Computed values

MnCrB4 (P6/mmm)
functional: MS-PBEl
magnetic moment: 0.7 μB/atom

FeCoNi₂ (Pmmm, #47)
functional: GGA-PBEsol
magnetic moment: 1.4 μB/atom

HfZrMoS₆ (P-31c, #163)
functional: r2SCAN+D3(BJ)
remark: doubtful: the cells may be in different spin or electronic states, so their differences needn't come from the stated change
magnetic moment: 0.2 μB/atom

Pb3NiN2O (P4/mmm)
functional: SOGGA
magnetic moment: 0.0 μB/atom

Ca2MnBiO6 (C2/m)
functional: v2-sregTM
magnetic moment: 0.3 μB/atom

Co₂PtNi (Amm2, #38), -4.5% biaxial strain in the (100) plane, other dimensions held
functional: r²SCAN
magnetic moment: 1.2 μB/atom

ZrTaFe7 (Cm)
functional: GGA-PBEsol
magnetic moment: 1.3 μB/atom

Fe₂InSi (P4/mmm, #123), spins ferromagnetic
functional: vdW-DF-cx
magnetic moment: 0.3 μB/atom

ErPtSb (F-43m, #216)
functional: rMS-RPBEl
magnetic moment: 1.0 μB/atom

Ba₃FeNb₂O₉ (P-3m1, #164)
functional: HSE
magnetic moment: 0.3 μB/atom

Ti₂NbTe₄ (C2/m, #12), +2.25% biaxial strain in the (001) plane
functional: r²SCAN
magnetic moment: 0.4 μB/atom

Mg₂MnWO₆ (P2₁/c, #14), spins alternating (001) planes
functional: HSE
magnetic moment: 0.0 μB/atom

corundum-type V₂O₃, at 3 GPa
functional: r²SCAN
magnetic moment: 0.8 μB/atom

C₅H₁₀N₂NiO₈ (P-1, #2)
functional: HSE
magnetic moment: 0.1 μB/atom

α-Co (P6₃/mmc, #194)
functional: GGA-PBEsol
magnetic moment: 1.6 μB/atom
measured: saturation moment per atom 1.72 μB (bulk)

LaCoGe (P4/nmm, #129)
functional: GGA-PBEsol
magnetic moment: 0.1 μB/atom

O (P4₁2₁2, #92), at 6 GPa
functional: LC-ωPBE
magnetic moment: 1.0 μB/atom

Ca2CoCuO4 (Cmmm)
functional: GGA-PBEsol
magnetic moment: 0.3 μB/atom

LaGdGeN₂O₂ (P3m1, #156)
functional: r²SCAN
magnetic moment: 1.0 μB/atom

SnTaVS6 (P-31c)
functional: HSE06+D3(BJ)
magnetic moment: 0.2 μB/atom

Ti3Ru (Fm-3m)
functional: vdW-DF-cx
magnetic moment: 0.4 μB/atom

Mg₂Sc₂Co (I4/mmm, #139), at 2 GPa
functional: LAK
magnetic moment: 0.2 μB/atom

Co₂Mn (I4/mcm, #140)
functional: GGA-PBEsol
magnetic moment: 0.8 μB/atom

Zr₂CrWTa₄C₈ (P-1, #2)
functional: HSE
magnetic moment: 0.1 μB/atom